Computed values

r²SCAN predicts that Cs2CaNiBr6 [P-6m2] has a mass density of 4.06 g/cm3, a decomposition energy (negative if stable) of 17 meV atom⁻¹ and a cohesive energy (E_coh) of 3.36 eV atom⁻¹.

r²SCAN predicts that Li2MnP [P4/nmm] has a mass density of 2.33 g/cm3, a decomposition energy (negative if stable) of 143 meV atom⁻¹, a cohesive energy (E_coh) of 2.98 eV atom⁻¹ and an electronic density of states at the Fermi level N(EF) of 0.11 per eV per atom.

GGA-PBE predicts that Li3FeN2 [Ibam] has a mass density of 3.18 g/cm3, a decomposition energy (negative if stable) of -55 meV atom⁻¹ and a cohesive energy (E_coh) of 3.83 eV atom⁻¹.

GGA-PBE predicts that Sc6NiSi2 [P-62m] has a mass density of 3.57 g/cm3, a decomposition energy (negative if stable) of 74 meV atom⁻¹, a cohesive energy (E_coh) of 4.80 eV atom⁻¹ and an electronic density of states at the Fermi level N(EF) of 1.19 per eV per atom.

r²SCAN predicts that Mn2Se3 [R3m] has a mass density of 5.37 g/cm3, a decomposition energy (negative if stable) of 60 meV atom⁻¹, a cohesive energy (E_coh) of 3.53 eV atom⁻¹ and an electronic density of states at the Fermi level N(EF) of 0.52 per eV per atom.

GGA-PBE gives Mn2RuPt [I4/mmm] a mass density of 12.41 g/cm3, a cohesive energy (E_coh) of 5.26 eV atom⁻¹ and an electronic density of states at the Fermi level N(EF) of 0.52 per eV per atom.

r²SCAN predicts that Ti3Pd3Si2P [P-62m] has a mass density of 6.92 g/cm3, a cohesive energy (E_coh) of 5.22 eV atom⁻¹ and an electronic density of states at the Fermi level N(EF) of 0.48 per eV per atom.

r²SCAN+U gives TlTiCl3 [P-1] a mass density of 4.48 g/cm3 and a decomposition energy (negative if stable) of -18 meV atom⁻¹.

r²SCAN gives VSb2 [I4/mcm] (no spin) a mass density of 8.13 g/cm3, a cohesive energy (E_coh) of 3.31 eV atom⁻¹ and an electronic density of states at the Fermi level N(EF) of 0.752 per eV per atom.

r²SCAN+U gives Mn2RhTiO6 [P1] a mass density of 5.53 g/cm3.

r²SCAN gives In2CrTe3S [Pmmn] a mass density of 4.98 g/cm3, a decomposition energy (negative if stable) of 135 meV atom⁻¹, a cohesive energy (E_coh) of 3.05 eV atom⁻¹ and an electronic density of states at the Fermi level N(EF) of 0.02 per eV per atom.

GGA-PBE gives GdLuN2 [R-3m] a mass density of 10.33 g/cm3, a decomposition energy (negative if stable) of 15 meV atom⁻¹, a cohesive energy (E_coh) of 6.25 eV atom⁻¹ and an electronic density of states at the Fermi level N(EF) of 0.03 per eV per atom.